DFT results

PBEsol run on orthorhombic Mo4TaTi (Cmmm), neutral molybdenum-site vacancy (V_Mo) (site 2 of 2), simulation box of 36 atoms finished: average DOS within approximately ±0.4 eV of the Fermi level = 0.725 states/eV per atom
optB88-vdW run on YNb2Ru3 (P4/mmm) finished: average DOS within approximately ±0.4 eV of the Fermi level = 0.846 states/eV per atom